[DFT-r2SCAN] Ti₃Au on a Ga₂AsSb(001) substrate: interfacial energy = -0.18 J/m^2
[DFT-r2SCAN] Er₃Si₅ on an InAlAs₂(001) substrate: interfacial energy = 0.21 J/m^2
[DFT-r2SCAN] Co on AlGaN2(0001): interfacial energy = 2.25 J/m^2
[DFT-r2SCAN] TiCo₂ on a GaN(0001) substrate: interfacial energy = 0.78 J/m^2
[DFT-r2SCAN] LuSi on a ZnO(0001̄) substrate: interfacial energy = -6.41 J/m^2
[DFT-r2SCAN] Nb₃Ga₂ on an AlGaAs₂(001) substrate: interfacial energy = 1.25 J/m^2
[DFT-r2SCAN] Ca₂In on a GaN(0001) substrate: interfacial energy = 0.56 J/m^2
[DFT-r2SCAN] NbN on a GaAs(110) substrate: interfacial energy = 1.45 J/m^2
[DFT-r2SCAN] ZrAl3 on InGaP2(110): interfacial energy = 0.98 J/m^2
[DFT-r2SCAN] Fe₃Ga on an AlN(0001) substrate: interfacial energy = 2.38 J/m^2
[DFT-r2SCAN] Au₃Zn on an In₂AsP(001) substrate: interfacial energy = 0.66 J/m^2
[DFT-r2SCAN] MgEr on an AlGaN₂(101̄0) substrate: interfacial energy = -0.62 J/m^2
[DFT-r2SCAN] Er₅Ga₃ on a GaN(0001) substrate: interfacial energy = -0.35 J/m^2
[DFT-r2SCAN] LuSi on a GaN(0001) substrate: interfacial energy = 0.48 J/m^2
[DFT-r2SCAN] CaPb3 on AlGaAs2(110): interfacial energy = 0.26 J/m^2
[DFT-r2SCAN] CrPt₃ on a 4H-SiC(0001) substrate: interfacial energy = -0.18 J/m^2
[DFT-r2SCAN] Sn on InAlP2(001): interfacial energy = 0.44 J/m^2
[DFT-r2SCAN] Yb on an InGaP₂(001) substrate: interfacial energy = -2.68 J/m^2
[DFT-r2SCAN] Hf₅Sn₃ on a Ga₂AsSb(110) substrate: interfacial energy = 0.32 J/m^2
[DFT-r2SCAN] C₄₉-TiSi₂ on a Ga₂AsP(001) substrate: interfacial energy = 0.33 J/m^2
[DFT-r2SCAN] Fe₃Si on a Si(110) substrate, with segregated Er: interfacial energy = 0.31 J/m^2
[DFT-r2SCAN] La₅Si₃ on a Ga₂AsSb(001) substrate: interfacial energy = -1.56 J/m^2
[DFT-r2SCAN] Er3Si5 on AlGaN2(000-1): interfacial energy = 0.73 J/m^2
[DFT-r2SCAN] Yb₃Ge₅ on a GaN(0001) substrate: interfacial energy = 1.64 J/m^2